GGA-PBEsol run on VGeO4 (Cmmm), periodic 1/1 multilayer finished: ΔEf = -2.10 eV per atom
GGA-PBEsol run on Mn2CuCoSn2 (P-6m2) (remark: doubtful: it includes the strain energy of another functional's geometry) finished: ΔEf = 0.09 eV per atom
GGA-PBEsol run on Au2CuPdIn3Sn (Pmm2), periodic 1/1 multilayer (remark: doubtful: it includes the strain energy of another functional's geometry) finished: ΔEf = -0.22 eV per atom
PET-MAD-S 1.6 (machine-learned potential) run on ordered InP0.5As0.5 (P-4m2) finished: ΔEf = -0.37 eV per atom
GGA-PBE run on TaWMo4 (Cmmm), 1 + 1 superlattice (remark: doubtful: it includes the strain energy of another functional's geometry) finished: ΔEf = -0.04 eV per atom
GGA-PBEsol run on Pd2CoNiSi4 (P2_1/m), periodic 2/2 multilayer finished: ΔEf = -0.54 eV per atom
LDA run on ZrS2, 2D slab finished: ΔEf = -1.66 eV per atom
r²SCAN run on CuNiInSb (P2_1), periodic 2/2 multilayer (remark: doubtful: it includes the strain energy of another functional's geometry) finished: ΔEf = -0.04 eV per atom
r²SCAN run on NiSe (R3m) finished: ΔEf = -0.34 eV per atom; vs lab value: NiSe (phase not stated): formation enthalpy -14.1 kcal/mol (298 K)
GGA-PBE run on ε-Ni3N (remark: doubtful: it includes the strain energy of another functional's geometry) finished: ΔEf = 0.06 eV per atom
GGA-PBEsol run on La2SbO2 (I4/mmm) finished: ΔEf = -2.78 eV per atom
GGA-PBEsol run on PdPtTe2 (P2_1/m) finished: ΔEf = -0.32 eV per atom
LDA run on ordered Hf1.5Zr1.5CN (R3), periodic 1/1 multilayer finished: ΔEf = -1.25 eV per atom
AM05 run on AlVO4 (P63mc) (remark: doubtful: it includes the strain energy of another functional's geometry) finished: ΔEf = -2.59 eV per atom
GGA-PBE run on W6ReMo (P-4m2), 1 + 1 superlattice finished: ΔEf = 0.10 eV per atom
LDA run on Ag3Au3InSn (P3m1), 2 + 2 superlattice (remark: doubtful: it includes the strain energy of another functional's geometry) finished: ΔEf = -0.08 eV per atom
GGA-PBEsol run on CsRbSnCl6 (F-43m), 1 + 1 superlattice finished: ΔEf = -1.58 eV per atom
GGA-PBEsol run on Ca3La3Pb2 (R-3m), periodic 1/1 multilayer finished: ΔEf = -0.38 eV per atom
GGA-PBEsol run on Pt2GeSi (Pmn21) (remark: doubtful: it includes the strain energy of another functional's geometry) finished: ΔEf = -0.56 eV per atom
PET-MAD-S 1.6 (machine-learned potential) run on CdGeN2 (P3m1) finished: ΔEf = 0.20 eV per atom
GGA-PBEsol run on W3Re (P2/m) finished: ΔEf = 0.06 eV per atom
r²SCAN run on TiSnSi2Ge4 (P-42m), 1 + 1 superlattice (remark: doubtful: it includes the strain energy of another functional's geometry) finished: ΔEf = 0.18 eV per atom
GGA-PBEsol run on ZrAlFe4 (Pmma), periodic 2/2 multilayer finished: ΔEf = -0.28 eV per atom
SevenNet-0+D3(BJ) (machine-learned potential) run on paraelectric LiTaO3 finished: ΔEf = -2.78 eV per atom; vs lab value: LiTaO3 (hexagonal, R3c): formation enthalpy -1419.2 kJ/mol (298 K)
GGA-PBE run on ordered Ta0.5Nb0.5SF2 (P4/mmm), periodic 2/2 multilayer (remark: doubtful: it includes the strain energy of another functional's geometry) finished: ΔEf = -2.04 eV per atom
SevenNet-l3i5 (machine-learned potential) run on CeLaTa2Se2 (P4mm) finished: ΔEf = -0.64 eV per atom
GGA-PBEsol run on ordered Cd0.5Zn0.25Hg0.25S0.5Se0.5 (Pm), periodic 1/1 multilayer (remark: doubtful: it includes the strain energy of another functional's geometry) finished: ΔEf = -0.47 eV per atom
r²SCAN run on TiNbRu4Al2 (P4/mmm), periodic 1/1 multilayer (remark: doubtful: it includes the strain energy of another functional's geometry) finished: ΔEf = -0.74 eV per atom
r²SCAN run on H2CaCdO2Cl2 (P3m1), 2 + 2 superlattice finished: ΔEf = -1.81 eV per atom
r²SCAN+rVV10 run on HfNbCN (P3m1) finished: ΔEf = -1.30 eV per atom
GGA-PBEsol run on TaWN (R3m), periodic 1/1 multilayer finished: ΔEf = -0.54 eV per atom
PBE+D3 run on ordered CuCl0.5Br0.5 (Pmc2_1) (remark: doubtful: it includes the strain energy of another functional's geometry) finished: ΔEf = -0.35 eV per atom